According to DFT-HSE06, a Nb_In center in wurtzite InN (P6₃mc, #186) has a d_min(Nb–N), q = +2 of 1.95 Å and a displacement of Nb from the lattice site in charge state +2 of 0.01 Å.